* peroxide defect (q = +2) formed by hole self-trapping in amorphous Ga-Zn oxide with Ga:Zn = 2:1, on atoms within a few Å of an O site at the VBM, initially bonded to Ga (1.82 Å), Zn (1.90 Å) and Zn (1.93 Å), EF at the CBM, relative to the pristine film: r2SCAN (remark: a learned potential made the glass; not checked against measurements, and a related check on crystals missed; one site in one model; the holes would rather be in the valence band) formation energy (charge +2) 4.58 eV
* substitutional N at the O site in amorphous InGaZnO4 quenched at 270 K/ps, nearest neighbors of the original O atom: Ga (1.84 Å), Zn (2.05 Å), In (2.14 Å), Zn (2.18 Å), EF = EC, vs. ½N2 and ½O2: DD-PBE0 (remark: a learned potential made the glass; not checked against measurements, and a related check on crystals missed; one site in one model) formation energy (charge +1) 6.76 eV, formation energy (charge -1) 3.40 eV
* ZrCp(NMe2)3 adsorbed on Si0.5Ge0.5(100)-(2×1), with one Cl on each dimer atom, molecular adsorption, coverage 0.82 nm⁻²: r2SCAN+rVV10 (remark: the gap nearly closes, so it's sensitive to the cell and method; one random arrangement of the alloy) shortest nonbonded distance from adsorbate H to surface Cl 2.77 Å, largest change in Zr-C bond length on adsorption -0.014 Å
* hydroxylated β-Ga2O3 substrate, (010) face, OH site density 5.8 nm^-2 (terminal) and 5.8 nm^-2 (bridging), reaction O-H* + InCl3 → O-InCl2* + HCl (first ligand exchange), 1.37 nm² surface cell: r2SCAN+rVV10 (remark: not checked against measurements) adsorption energy before reaction (negative if bound) -2.37 eV, reaction energy (from the separated reactants to the separated products) 0.08 eV, reaction energy (from the separated reactants to the separated products, at the best site found) -1.61 eV
* amorphous Ga-Zn-O with Ga:Zn = 5:1, O atom (neighbours Ga at 1.85 Å (which has 4 O), Ga at 1.96 Å (4 O), Zn at 2.01 Å (4 O), Ga at 2.25 Å (5 O); 3.12 Å from the defect) at an O vacancy (charge +2; the missing O was bonded to 1 Ga and 2 Zn; nearest metals Ga at 2.3 Å, Zn at 2.9 Å, Ga at 2.9 Å, Zn at 2.9 Å and Ga at 3.3 Å): r2SCAN (remark: not checked against measurements; a learned potential made the glass; without the cell's charged background, about 0.2 eV higher per unit of positive charge; with the core hole its sign may differ) initial-state O 1s binding-energy shift (relative to its element's mean in the defect-free film) 0.90 eV, initial-state O 1s binding-energy shift (relative to the same atom without the defect) 0.42 eV
* single Re atom on freestanding pristine monolayer InSe, as adsorbed, periodic sheet model with 64 atoms: r2SCAN+rVV10 (remark: the spin state depends on the k-mesh) highest filled level relative to the vacuum (on the atom's side) -4.22 eV, lowest empty level relative to the vacuum (on the atom's side) -3.97 eV
* Cl transfer from TiCpCl3* to AlCl3* giving TiCpCl2* and AlCl4* on Al-terminated γ-TiAl(110): optB88-vdW//rev-vdW-DF2 (remark: the same calculation in rev-vdW-DF2 missed its lab check; DFT didn't follow the whole path; further bonds break past the saddle) activation barrier from the separately adsorbed reactants 0.27 eV
* wurtzite-structure AlN containing 8.33 at.% calcium and 4.17 at.% tantalum relative to total cations, stress-free, Al42Ca4Ta2N48 SQS supercell, one configuration: HSE06 (remark: the same calculation in r2SCAN+rVV10 missed its lab check) electromechanical coupling kt² 9.6 %
* fourth transition state in the aqueous cleavage of the Si-N bond of Si(NH2)3-N(CH3)SiH3 (a cluster model of SiCN) by OH⁻, 3 further explicit waters, etchant at 1 mol/L, associative path; at this point: Si-N breaks and 2 H transfers: B3LYP-D4/C-PCM Si-N distance (bond to the leaving group) 2.178 Å, magnitude of the imaginary frequency 686 cm-1
* the product complex of the gas-phase ligand exchange AlH(CH3)2 + Zn(C2H5)2 → AlH(C2H5)(CH3) + Zn(C2H5)(CH3), singlet: PBE0-D3(BJ)//ωB97X-D3(BJ) (remark: not checked against measurements) enthalpy at 298 K relative to the separated reactants -93.7 kJ/mol
* bare, unpassivated (10-10) GaN, surface Ga atom (bonded to 4 N, and to Hf of the adsorbate; 1.2 Å below the adsorbate-free surface's top heavy atom) beside the adsorbed product of the step HfCl4 → HfCl3* + Cl*, adsorption density 1.01 nm⁻²: HSE06 ΔSCF on r2SCAN+rVV10 geometries (remark: its lab check passed, but had no case like this; the product may have lower forms) core-level Ga 2p3/2 binding-energy shift (relative to the substrate's own line) 0.53 eV
* aqueous [In(C2H3N3)(H2O)5]³⁺, octahedral, singlet, ligand bound by 1 ring N, protonated at ring N; ligand, in any protonation state: 1,2,3-triazole: ωB97M-V/SMD//B3LYP-D4 with no outer waters Wiberg bond order from In to the ligand's ring N 0.40, lowest Wiberg bond order from In to water 0.31, highest Wiberg bond order from In to water 0.33
* tetragonal MoSi2 in I4/mmm, freestanding (110) thin film (t = 1.81 nm), 8 layers of atoms, upper face decorated with ordered nitrogen adatoms at an areal density of 5.6 nm⁻²: RPBE on rescaled r2SCAN geometries density of states at the Fermi level (per atom of the conductor) 0.291 states/(eV atom)
* α-Al2O3, Sb(Al), charge -1, spin 1/2, about C3 symmetry, nucleus: O with 4 Al at 1.88 to 2.00 Å, 2.93 Å from the atom with the most spin, mean of 3 alike: PBEsol on HSE06 geometries isotropic ¹⁷O hyperfine coupling a -45.5 MHz, axial ¹⁷O hyperfine coupling b (A∥ = a + 2b) -4.80 MHz, quadrupole coupling eQVzz/h of ¹⁷O 2.15 MHz, net spin on the atom (in its Voronoi cell) 0.052 electrons
* one Pb atom on defect-free freestanding single-layer 1T-ZrS2, where the atom settles on the sheet: r2SCAN+rVV10 (remark: this method missed its lab check) distance from the sheet's mid-plane 3.35 Å
* O_3≡Si• defect near the SiO2/Si(001) interface (model 3), 3.6 Å into the amorphous SiO2 from interface 2, total charge 0, reaction: Si• + HF → Si-F + H: HSE06 + transition-state theory with a kT/h prefactor (remark: one path at one site in one model; the released atom ends up bonded, not free; more than one step, with one saddle converged; not checked against measurements) log10 of the zero-point-corrected forward rate per second (at 125 °C) 1.3, log10 of the zero-point-corrected forward rate per second (at 400 °C) 6.3
* gaseous TaCl3(OMe), name: trichloro(methoxo)tantalum: ωB97M-V//ωB97X-D3(BJ) (remark: spin-contaminated) change in the anion's energy on relaxing from the neutral's geometry -0.76 eV
* reaction Ru(cymene)(tmm)* + O* → Ru(CH2C(CH)CH2)(cymene)* + OH* on Ru(0001), cymene: p-cymene, tmm: trimethylenemethane: harmonic transition-state theory on RPBE//rev-vdW-DF2 log10 of the forward rate constant in s⁻¹ (200 °C, per site at unit coverages) 8.8, log10 of the forward rate constant in s⁻¹ (300 °C, per site at unit coverages) 9.6, log10 of the forward rate constant in s⁻¹ (400 °C, per site at unit coverages) 10.1, log10 of the backward rate constant in s⁻¹ (300 °C, per site at unit coverages) -10.0
* alpha-quartz SiO2, Fe(i), charge +2, spin 2, about C1 symmetry, nucleus: O with 2 Si at 1.64 to 1.68 Å and 1 Fe at 2.31 Å, 2.31 Å from the atom with the most spin: DD-PBE0 on HSE06 geometries isotropic ¹⁷O hyperfine coupling a -7.89 MHz, axial ¹⁷O hyperfine coupling b (A∥ = a + 2b) -1.52 MHz, net spin on the atom (in its Voronoi cell) 0.023 electrons
* freestanding (110)-oriented rutile GeO2 (P42/mnm) film 4 cation layers thick, 2×1 supercell, 2 H2O adsorbed on each surface per 36 Å² cell: r2SCAN+rVV10 (remark: not checked against measurements; sensitive to the arrangement of H) magnitude of the difference between its faces' vacuum levels 0.00 eV, change in ionisation energy from the bare film (from the bulk band edge, mean of both faces) -1.55 eV
* elementary step COOH* + * → COH* + O* on Rh(211): optB88-vdW//rev-vdW-DF2 (remark: not checked against measurements) reaction energy (each species adsorbed separately) 0.09 eV
* amorphous In-Zn-O with In:Zn = 1:1, O atom (bonded to 3 In; 3.43 Å from the defect) at an O vacancy holding one H (charge +1; as H on metal; the missing O was bonded to 4 In; nearest metals In at 2.1 Å, In at 2.2 Å, In at 2.8 Å, Zn at 3.2 Å and In at 3.2 Å): LAK on r2SCAN geometries (remark: such values missed their lab check; a learned potential made the glass; includes a lasting rearrangement of the glass) quadrupole coupling C_Q of ¹⁷O 5.18 MHz
* polar orthorhombic (Pca21) ZrO2 with Cd on 3.12% of the cation sites and compensating vacancies on 1.56% of the O sites, zero pressure, single Zr31CdO63 SQS realization, uniform (no nucleation or domain walls) switching through the tetragonal phase: r2SCAN+rVV10 mean travel of the anions relative to the cations 0.539 Å, effective charge of an anion over its travel -1.97 e
* gaseous GaMe3(NCMe), name: (acetonitrile)trimethylgallium: ωB97M-V//ωB97X-D3(BJ) change in the cation's energy on relaxing from the neutral's geometry -1.03 eV